{"compound": "C54-TiSi₂", "method": "MACE-MPA-0 (machine-learned potential)", "remark": "without LO-TO splitting", "top optical phonon [cm⁻¹]": 375}